Computed values

At the rev-vdW-DF2//r²SCAN+rVV10 level, the reaction Si2H6(g) → Si2H5* + H* (dissociative adsorption) at the two atoms of one dimer (bare Si and bare Si) on otherwise Br-covered Si(001) with a (2×1) reconstruction (2.36 nm² simulation cell) (remark: not checked against measurements) shows an adsorption energy of the reactant before it reacts (negative values mean binding) of -0.58 eV and a reaction energy relative to the separated reactants of -2.20 eV.